Relaxed structures from a DFT study of Fe on B's site at the B core of the 30° Shockley partial in BAs (F-43m)

They can include metastable forms and reference structures, such as a clean host or a free molecule. Learned potentials proposed many of the starting structures, and made any amorphous part.

The defect in the perfect supercell (As288B287Fe, net moment 5 μB), relaxed in r2SCAN:
576
Lattice="17.5808 -16.5754 0 17.5808 16.5754 0 0 0 13.5337" pbc="T T T"
As 17.581 -14.502 0.001
B 19.534 -13.814 0.001
As 13.674 -11.736 0.001
As 19.531 -11.742 0.001
B 21.483 -11.055 0.001
B 15.627 -11.048 0
As 9.767 -8.976 0
As 15.626 -8.977 0
As 21.479 -8.982 0.002
B 11.72 -8.286 0
B 17.578 -8.287 0
B 23.431 -8.293 0.003
As 11.72 -6.215 0
As 17.576 -6.216 0
As 23.399 -6.217 0.021
B 7.815 -5.524 0
B 13.672 -5.525 0
B 19.527 -5.525 0.002
B 25.337 -5.528 0.027
As 7.814 -3.453 0
As 13.673 -3.454 0
As 19.531 -3.453 0
As 25.389 -3.449 -0.001
As 31.258 -3.45 0.004
B 3.908 -2.763 0
B 9.768 -2.763 0
B 15.627 -2.764 0
B 21.484 -2.762 0.001
B 27.331 -2.708 0.027
As 3.907 -0.691 0
As 9.768 -0.692 0
As 15.628 -0.693 0
As 21.486 -0.69 0
As 27.335 -0.65 0.021
As 33.212 -0.686 0.001
B 0.003 0.002 0.001
B 5.861 -0.002 0
B 11.721 -0.002 0
B 17.581 -0.001 0
B 23.439 0.003 0.001
B 29.303 0.012 0.003
As 5.859 2.069 0
As 11.721 2.07 0
As 17.582 2.07 0
As 23.44 2.075 0
As 29.302 2.082 0.002
B 7.813 2.758 0.001
B 13.676 2.757 0
B 19.535 2.762 0
B 25.392 2.77 0.002
B 31.257 2.769 0.001
As 7.811 4.828 0.001
As 13.678 4.827 0.002
As 19.536 4.834 0
As 25.393 4.84 0
B 9.766 5.521 0.002
B 15.63 5.521 0.001
B 21.489 5.526 0
B 27.347 5.529 0
As 9.765 7.593 0.004
As 15.633 7.593 0.001
As 21.49 7.598 0
B 11.741 8.238 0.032
B 17.585 8.286 0.001
B 23.442 8.29 0
As 17.589 10.359 0.001
As 23.443 10.361 0
B 13.727 11.047 0.032
B 19.54 11.05 0
As 19.536 13.122 0
B 15.63 13.815 0.002
As 11.827 10.285 0.171
B 16.604 -13.812 1.692
As 16.602 -11.74 1.692
As 22.463 -11.743 1.692
B 18.555 -11.051 1.693
B 12.697 -11.047 1.692
As 12.696 -8.976 1.692
As 18.553 -8.98 1.693
As 24.414 -8.981 1.693
B 8.791 -8.286 1.692
B 14.649 -8.287 1.692
B 20.504 -8.289 1.694
As 8.791 -6.214 1.691
As 14.648 -6.215 1.692
As 20.492 -6.217 1.699
As 26.368 -6.22 1.693
B 10.744 -5.525 1.691
B 16.6 -5.526 1.692
B 22.436 -5.525 1.706
B 28.328 -5.528 1.741
As 4.885 -3.453 1.692
As 10.744 -3.453 1.692
As 16.603 -3.455 1.692
As 22.458 -3.452 1.694
As 28.327 -3.449 1.693
B 6.838 -2.763 1.692
B 12.697 -2.763 1.691
B 18.555 -2.763 1.692
B 24.414 -2.76 1.692
B 30.28 -2.759 1.694
As 0.98 -0.689 1.693
As 6.838 -0.692 1.692
As 12.698 -0.692 1.691
As 18.557 -0.692 1.692
As 24.414 -0.685 1.694
As 30.279 -0.686 1.693
B 2.932 0 1.692
B 8.791 -0.002 1.692
B 14.652 -0.004 1.691
B 20.51 0 1.692
B 26.361 0.027 1.706
B 32.233 0.003 1.692
As 2.93 2.072 1.692
As 8.79 2.068 1.692
As 14.653 2.067 1.692
As 20.511 2.072 1.692
As 26.366 2.09 1.699
As 32.231 2.074 1.692
B 4.883 2.761 1.692
B 10.744 2.757 1.693
B 16.606 2.76 1.692
B 22.464 2.764 1.692
B 28.323 2.77 1.694
As 10.745 4.827 1.694
As 16.607 4.831 1.692
As 22.465 4.836 1.692
As 28.324 4.84 1.693
B 6.835 5.522 1.692
B 12.707 5.497 1.705
B 18.56 5.524 1.692
B 24.417 5.529 1.692
As 12.713 7.558 1.713
As 18.562 7.596 1.692
As 24.418 7.6 1.691
B 8.788 8.284 1.694
B 14.66 8.281 1.696
B 20.514 8.288 1.692
As 14.693 10.358 1.713
As 20.517 10.36 1.692
B 16.633 11.05 1.705
B 22.468 11.052 1.691
As 16.611 13.123 1.694
B 18.562 13.814 1.693
As 17.581 -14.503 3.384
B 19.534 -13.813 3.384
As 13.673 -11.739 3.384
As 19.533 -11.741 3.384
B 21.486 -11.051 3.384
B 15.625 -11.05 3.384
As 9.767 -8.975 3.384
As 15.624 -8.978 3.384
As 21.484 -8.979 3.384
B 11.719 -8.286 3.384
B 17.577 -8.288 3.384
B 23.438 -8.289 3.384
As 11.719 -6.215 3.383
As 17.572 -6.217 3.386
As 23.434 -6.216 3.385
B 7.816 -5.524 3.383
B 13.671 -5.525 3.383
B 19.522 -5.525 3.388
B 25.391 -5.527 3.383
As 7.815 -3.453 3.383
As 13.673 -3.454 3.383
As 19.53 -3.453 3.385
As 25.394 -3.453 3.382
As 31.258 -3.452 3.385
B 3.91 -2.761 3.384
B 9.768 -2.763 3.383
B 15.626 -2.765 3.383
B 21.484 -2.761 3.385
B 27.348 -2.759 3.383
As 3.909 -0.69 3.384
As 9.768 -0.692 3.384
As 15.628 -0.695 3.383
As 21.485 -0.689 3.385
As 27.346 -0.684 3.385
As 33.21 -0.689 3.384
B 0.001 0.001 3.384
B 5.862 0 3.384
B 11.721 -0.003 3.384
B 17.581 -0.002 3.383
B 23.438 0.003 3.385
B 29.301 0.004 3.384
As 5.861 2.071 3.384
As 11.722 2.067 3.384
As 17.582 2.069 3.383
As 23.439 2.075 3.385
As 29.3 2.076 3.384
B 13.679 2.75 3.387
B 7.814 2.761 3.384
B 19.535 2.762 3.383
B 25.39 2.774 3.388
B 31.254 2.765 3.384
As 7.814 4.832 3.384
As 13.682 4.817 3.39
As 19.537 4.833 3.383
As 25.392 4.843 3.386
B 9.768 5.521 3.384
B 15.632 5.519 3.386
B 21.489 5.526 3.383
B 27.347 5.53 3.384
As 9.767 7.593 3.385
As 15.636 7.591 3.386
As 21.491 7.598 3.383
B 11.723 8.28 3.387
B 17.589 8.286 3.385
B 23.443 8.291 3.383
As 11.724 10.357 3.411
As 17.6 10.358 3.39
As 23.445 10.362 3.382
B 13.682 11.05 3.387
B 19.548 11.051 3.388
As 19.539 13.123 3.384
B 15.631 13.814 3.384
B 16.604 -13.812 5.075
As 16.603 -11.741 5.075
As 22.464 -11.742 5.075
B 18.556 -11.05 5.075
B 12.696 -11.048 5.075
As 12.695 -8.977 5.075
As 18.554 -8.979 5.075
As 24.416 -8.979 5.075
B 8.79 -8.285 5.075
B 14.648 -8.287 5.075
B 20.507 -8.288 5.075
As 8.791 -6.214 5.075
As 14.645 -6.216 5.075
As 20.505 -6.216 5.075
As 26.369 -6.217 5.075
B 10.743 -5.524 5.075
B 16.596 -5.526 5.075
B 22.459 -5.525 5.075
B 28.324 -5.525 5.075
As 4.887 -3.452 5.075
As 10.744 -3.454 5.075
As 16.601 -3.454 5.075
As 22.462 -3.453 5.075
As 28.325 -3.451 5.075
B 6.839 -2.762 5.075
B 12.697 -2.764 5.075
B 18.554 -2.763 5.075
B 24.417 -2.762 5.075
B 30.279 -2.761 5.075
As 0.978 -0.69 5.075
As 6.838 -0.691 5.075
As 12.698 -0.694 5.075
As 18.556 -0.691 5.075
As 24.416 -0.689 5.075
As 30.278 -0.688 5.075
B 2.932 0 5.075
B 8.791 -0.001 5.075
B 14.653 -0.008 5.075
B 20.508 0.001 5.075
B 26.369 0.005 5.075
B 32.232 0.001 5.075
As 2.93 2.072 5.075
As 8.791 2.07 5.075
As 14.656 2.06 5.075
As 20.51 2.073 5.075
As 26.369 2.078 5.075
As 32.231 2.073 5.075
B 4.884 2.762 5.075
B 10.745 2.759 5.075
B 16.607 2.757 5.075
B 22.463 2.765 5.075
B 28.323 2.766 5.075
As 10.745 4.83 5.075
As 16.61 4.829 5.075
As 22.465 4.837 5.075
As 28.323 4.838 5.075
B 6.836 5.524 5.075
B 12.701 5.515 5.075
B 18.562 5.522 5.075
B 24.416 5.533 5.075
As 12.702 7.588 5.075
As 18.565 7.594 5.075
As 24.418 7.602 5.075
B 8.79 8.286 5.075
B 14.655 8.284 5.075
B 20.517 8.288 5.075
As 14.661 10.358 5.075
As 20.524 10.36 5.075
B 16.615 11.05 5.075
B 22.473 11.052 5.075
As 16.608 13.123 5.075
B 18.561 13.814 5.075
As 11.724 10.357 6.74
As 17.581 -14.503 6.767
B 19.534 -13.813 6.767
As 13.673 -11.739 6.766
As 19.533 -11.741 6.767
B 21.486 -11.051 6.767
B 15.625 -11.05 6.766
As 9.767 -8.975 6.767
As 15.624 -8.978 6.766
As 21.484 -8.979 6.766
B 11.719 -8.286 6.767
B 17.577 -8.288 6.766
B 23.438 -8.289 6.766
As 11.719 -6.215 6.767
As 17.572 -6.216 6.764
As 23.434 -6.216 6.766
B 7.816 -5.524 6.768
B 13.671 -5.525 6.767
B 19.522 -5.525 6.762
B 25.391 -5.527 6.768
As 7.815 -3.453 6.767
As 13.673 -3.454 6.767
As 19.53 -3.453 6.766
As 25.394 -3.453 6.768
As 31.258 -3.452 6.766
B 3.91 -2.761 6.767
B 9.768 -2.763 6.767
B 15.626 -2.765 6.768
B 21.484 -2.761 6.765
B 27.348 -2.759 6.768
As 3.909 -0.69 6.767
As 9.768 -0.692 6.767
As 15.628 -0.695 6.768
As 21.485 -0.689 6.766
As 27.346 -0.684 6.766
As 33.21 -0.689 6.767
B 0.001 0.001 6.767
B 5.862 0 6.767
B 11.721 -0.003 6.767
B 17.581 -0.002 6.767
B 23.438 0.003 6.765
B 29.301 0.004 6.766
As 5.861 2.071 6.767
As 11.722 2.067 6.766
As 17.582 2.069 6.768
As 23.439 2.075 6.766
As 29.3 2.076 6.766
B 13.679 2.75 6.763
B 7.814 2.761 6.767
B 19.535 2.762 6.767
B 25.39 2.774 6.763
B 31.254 2.765 6.767
As 7.814 4.832 6.767
As 13.682 4.817 6.76
As 19.537 4.833 6.768
As 25.392 4.843 6.764
B 9.768 5.521 6.766
B 15.632 5.519 6.765
B 21.489 5.526 6.767
B 27.347 5.53 6.766
As 9.767 7.593 6.766
As 15.636 7.591 6.764
As 21.491 7.598 6.767
B 11.723 8.28 6.763
B 17.589 8.286 6.765
B 23.443 8.291 6.768
As 17.601 10.358 6.76
As 23.445 10.362 6.768
B 13.682 11.05 6.763
B 19.548 11.051 6.763
As 19.539 13.123 6.766
B 15.631 13.814 6.766
B 22.436 -5.525 8.444
B 28.329 -5.528 8.41
B 26.361 0.027 8.445
B 12.707 5.497 8.446
As 12.713 7.558 8.438
As 14.693 10.358 8.438
B 16.633 11.05 8.445
B 16.604 -13.812 8.458
As 16.602 -11.74 8.458
As 22.463 -11.743 8.458
B 18.555 -11.051 8.458
B 12.697 -11.047 8.458
As 12.696 -8.976 8.458
As 18.553 -8.98 8.457
As 24.414 -8.981 8.457
B 8.791 -8.286 8.459
B 14.649 -8.287 8.458
B 20.504 -8.289 8.456
As 8.791 -6.214 8.459
As 14.648 -6.215 8.459
As 20.492 -6.217 8.451
As 26.368 -6.22 8.458
B 10.744 -5.525 8.459
B 16.6 -5.526 8.458
As 4.885 -3.453 8.459
As 10.744 -3.453 8.459
As 16.603 -3.455 8.459
As 22.458 -3.452 8.456
As 28.327 -3.449 8.458
B 6.838 -2.763 8.459
B 12.697 -2.763 8.459
B 18.555 -2.763 8.458
B 24.414 -2.76 8.458
B 30.28 -2.759 8.457
As 0.98 -0.689 8.458
As 6.838 -0.692 8.458
As 12.698 -0.692 8.459
As 18.557 -0.692 8.459
As 24.414 -0.685 8.456
As 30.279 -0.686 8.457
B 2.932 0 8.458
B 8.791 -0.002 8.458
B 14.652 -0.004 8.459
B 20.51 0 8.459
B 32.233 0.003 8.458
As 2.93 2.072 8.458
As 8.79 2.068 8.458
As 14.653 2.067 8.459
As 20.511 2.072 8.459
As 26.366 2.09 8.451
As 32.231 2.074 8.458
B 4.883 2.761 8.458
B 10.744 2.757 8.458
B 16.606 2.76 8.459
B 22.464 2.764 8.458
B 28.323 2.77 8.456
As 10.745 4.827 8.457
As 16.607 4.831 8.459
As 22.465 4.836 8.459
As 28.324 4.84 8.458
B 6.835 5.522 8.458
B 18.56 5.524 8.459
B 24.417 5.529 8.458
As 18.562 7.596 8.458
As 24.418 7.6 8.459
B 8.788 8.284 8.457
B 14.66 8.281 8.454
B 20.514 8.288 8.459
As 20.517 10.36 8.458
B 22.468 11.052 8.459
As 16.611 13.123 8.456
B 18.562 13.815 8.458
As 11.826 10.284 9.98
As 17.581 -14.502 10.15
B 19.534 -13.814 10.15
As 13.674 -11.736 10.149
As 19.531 -11.742 10.149
B 21.483 -11.055 10.149
As 21.479 -8.982 10.148
B 23.431 -8.293 10.147
As 23.399 -6.217 10.129
B 19.527 -5.525 10.149
B 25.337 -5.528 10.124
As 31.258 -3.45 10.147
B 21.484 -2.762 10.15
B 27.331 -2.708 10.124
As 27.335 -0.65 10.13
As 33.212 -0.686 10.15
B 0.003 0.002 10.149
B 23.439 0.003 10.15
B 29.303 0.012 10.147
As 29.302 2.082 10.148
B 7.813 2.758 10.149
B 25.392 2.77 10.149
B 31.257 2.769 10.15
As 7.811 4.828 10.15
As 13.678 4.827 10.149
B 9.766 5.521 10.149
B 15.63 5.521 10.15
As 9.765 7.593 10.147
As 15.633 7.593 10.149
B 11.741 8.238 10.118
B 17.585 8.286 10.15
As 17.589 10.359 10.149
B 13.727 11.047 10.119
B 15.63 13.815 10.149
B 15.627 -11.048 10.15
As 9.767 -8.976 10.15
As 15.626 -8.977 10.15
B 11.72 -8.286 10.15
B 17.578 -8.287 10.15
As 11.72 -6.215 10.15
As 17.576 -6.216 10.15
B 7.815 -5.524 10.15
B 13.672 -5.525 10.15
As 7.814 -3.453 10.15
As 13.673 -3.454 10.15
As 19.531 -3.453 10.15
As 25.389 -3.449 10.151
B 3.908 -2.762 10.15
B 9.768 -2.763 10.15
B 15.627 -2.764 10.15
As 3.907 -0.691 10.15
As 9.768 -0.692 10.15
As 15.628 -0.693 10.15
As 21.486 -0.69 10.15
B 5.861 -0.002 10.15
B 11.721 -0.002 10.15
B 17.581 -0.001 10.15
As 5.859 2.069 10.15
As 11.721 2.07 10.15
As 17.582 2.07 10.15
As 23.44 2.075 10.15
B 13.676 2.757 10.151
B 19.535 2.762 10.15
As 19.536 4.834 10.15
As 25.393 4.84 10.15
B 21.489 5.526 10.15
B 27.347 5.529 10.15
As 21.49 7.598 10.15
B 23.442 8.29 10.15
As 23.443 10.361 10.15
B 19.54 11.05 10.15
As 19.536 13.122 10.15
B 16.61 -13.804 11.842
As 22.452 -11.756 11.842
As 16.606 -11.735 11.842
B 12.697 -11.047 11.842
B 18.558 -11.048 11.842
As 12.696 -8.976 11.842
As 18.555 -8.978 11.842
As 24.389 -9.015 11.842
B 8.791 -8.286 11.842
B 14.649 -8.287 11.842
B 20.507 -8.288 11.842
As 26.162 -6.29 11.842
As 8.791 -6.214 11.842
As 14.648 -6.215 11.842
As 20.501 -6.216 11.842
B 10.744 -5.524 11.842
B 16.6 -5.526 11.842
B 22.452 -5.524 11.842
Fe 28.32 -5.523 11.843
As 4.885 -3.453 11.842
As 10.744 -3.453 11.842
As 16.603 -3.454 11.842
As 22.459 -3.452 11.842
As 28.324 -3.232 11.842
B 6.838 -2.762 11.842
B 12.697 -2.763 11.842
B 18.555 -2.763 11.842
B 24.413 -2.759 11.842
B 30.31 -2.709 11.842
As 0.976 -0.692 11.842
As 6.838 -0.691 11.842
As 12.698 -0.692 11.842
As 18.557 -0.692 11.842
As 24.415 -0.686 11.842
As 30.303 -0.651 11.842
B 2.929 -0.003 11.842
B 8.791 -0.001 11.842
B 14.652 -0.003 11.842
B 20.51 0 11.842
B 26.366 0.012 11.842
B 32.249 0.025 11.842
As 2.926 2.067 11.842
As 8.791 2.07 11.842
As 14.653 2.067 11.842
As 20.511 2.072 11.842
As 26.368 2.082 11.842
As 32.24 2.088 11.842
B 4.877 2.753 11.842
B 10.744 2.761 11.842
B 16.605 2.76 11.842
B 22.464 2.765 11.842
B 28.324 2.768 11.842
As 10.745 4.833 11.842
As 16.606 4.832 11.842
As 22.465 4.836 11.842
As 28.324 4.839 11.842
B 6.819 5.499 11.842
B 12.701 5.52 11.842
B 18.559 5.524 11.842
B 24.417 5.529 11.842
As 12.704 7.591 11.842
As 18.561 7.596 11.842
As 24.418 7.6 11.842
B 8.751 8.239 11.842
B 14.656 8.283 11.842
B 20.514 8.288 11.842
As 14.659 10.355 11.842
As 20.516 10.36 11.842
B 16.61 11.048 11.842
B 22.468 11.051 11.842
As 16.605 13.121 11.842
B 18.558 13.812 11.842
